Computed values

compound, system, functional, remark, "C 1s binding energy (referenced to the vacuum level of the adsorbate-free surface, calibrated to one measured line) [eV]"
bare monoclinic HfO2(-111), "C atom (in C11H10Co2O5; bonded to 2 C and 2 Co) of the adsorbed product of the step CCTBA → CO* + C11H10Co2O5* (CCTBA dissociates at its Co-C bond), coverage 0.76 per nm²", HSE06 ΔSCF on r2SCAN+rVV10 geometries, "its lab check passed, but had no case like this; the product may have lower forms", 289.65